Simulation summary

HSE gives Cr$_{3}$WMo$_{2}$C$_{6}$ in P3m1 a density of states N(E) averaged over approximately E$_{F}$ ± 0.4 eV of 0.185 states/eV per atom, a Voigt–Reuss–Hill shear modulus of 272.1 GPa, a Hill-averaged Young's modulus of 662.8 GPa, a second-order elastic constant C$_{11}$ of 683.2 GPa, a second-order elastic constant C$_{12}$ of 239.1 GPa and a second-order elastic constant C$_{13}$ of 190.5 GPa.
r²SCAN predicts that substitutional Sb on the Te site in CsAcTe$_{2}$ in R$\bar{3}$m (25% Sb) (remark: doubtful: the cells may be in different spin or electronic states, so their differences needn't come from the stated change) has an average of the 3 shortest interatomic distances from the doping site of 3.435 Å.
PET-OMAD-S (machine-learned potential) gives Au3Ag7 in C2/m an enthalpy of formation of 0.0 eV per atom.
GGA-PBEsol predicts that LiBeAs in P63mc has a θ$_{D}$ from the mean sound velocity of 565.0 K.
r²SCAN gives the (11$\bar{2}$0) facet of InAl$_{3}$N$_{4}$ in R3m (8.0 Å film) a conduction band minimum below the vacuum level of 3.7 eV.
HSE gives W substituting for Nb (14-fold site) in Nb8N in P42/mnm (1 in 32) a density of states N(E) averaged over approximately E$_{F}$ ± 0.4 eV of 0.646 states/eV per atom.
PET-OMat-S (machine-learned potential) predicts that a neutral Mg vacancy in Mg$_{2}$Ni$_{3}$Si Laves phase (24-atom cell, from the pure elements) has a ΔE$_{f}$ of 1.9 eV.
r²SCAN predicts that the (10-10) surface of Y2Zn6Ge3 in P-62m (12.9 Å film) has an avg. NN distance r$_{NN}$ of 2.589 Å, a distance between the top and bottom atomic planes of the slab of 11.63 Å and a separation of the closest pair of atoms of 2.462 Å.
r²SCAN gives Nb$_{2}$V$_{2}$CN$_{3}$ in P3m1 a density of states N(E) averaged over approximately E$_{F}$ ± 0.4 eV of 0.390 states/eV per atom.
TASK predicts that the (100) facet of BaAuZn$_{2}$Si in I4mm (4.4 Å film) (remark: doubtful) has a density of states N(E) averaged over approximately E$_{F}$ ± 0.2 eV of 0.338 states/eV per atom.
GGA-PBEsol gives the (010) facet of Ti$_{5}$Sb in Cmmm (13.0 Å film) a density of states N(E) averaged over approximately E$_{F}$ ± 0.2 eV of 1.591 states/eV per atom.
r²SCAN predicts that the (001) facet of Ir$_{2}$O$_{2}$F$_{3}$ in C2/c (8.1 Å film) has a surface energy of 1.6 J/m^2.
HSE gives the (11$\bar{2}$0) facet of LaY$_{4}$Se$_{5}$ in R$\bar{3}$m (4.0 Å film) a density of states N(E) averaged over approximately E$_{F}$ ± 0.2 eV of 0.592 states/eV per atom.
r²SCAN gives the (100) facet of UCuBi$_{2}$ in P4/nmm (4.5 Å film) (remark: not the ground state) a magnetization M of 0.7 μB per atom.
LDA predicts that a neutral Al self-interstitial in Al$_{7}$P$_{5}$As$_{2}$ in R3m (56-atom cell, from the pure elements) (remark: doubtful: it includes the strain energy of another functional's geometry) has a ΔE$_{f}$ of 3.2 eV.
BEEF-vdW predicts that hexagonal Laves phase TaV$_{2}$ has a density of states N(E) averaged over approximately E$_{F}$ ± 0.4 eV of 1.019 states/eV per atom.